DFT results

With B3LYP-D4/C-PCM with no outer waters, we obtain for the dication [Al(H3SiO4)(H2O)5]²⁺ in water (octahedral, singlet, ligand bound by 1 O, protonated at O ×3; ligand, in any protonation state: silicate) a bond length from Al to the ligand's O of 1.784 Å, a shortest bond length from Al to water of 1.928 Å and a longest bond length from Al to water of 1.950 Å.